{"formula": "Sn2PbSi", "sg": "P-4m2", "xc": "PW91", "G_H [GPa]": 19.09, "Hill-averaged Young's modulus [GPa]": 49.20, "elastic stiffness constant C11 [GPa]": 65.48, "elastic stiffness constant C12 [GPa]": 21.80, "elastic stiffness constant C13 [GPa]": 29.37, "elastic stiffness constant C33 [GPa]": 57.53}
{"formula": "NaLaSn2O6", "sg": "I-42m", "xc": "DFT-HSE06", "theoretical min. direct gap [eV]": 3.634}
{"formula": "aluminum(III) oxide", "sg": "Pna21", "case": "-1.2% equibiaxial strain in (010)", "xc": "DFT-PBE", "conduction-band effective mass [m_0]": 0.37}
{"formula": "α-TiPt", "xc": "DFT-r2SCAN", "remark": "doubtful: it includes the strain energy of another functional's geometry", "energy relative to the CsCl-type phase [meV/atom]": -159.4}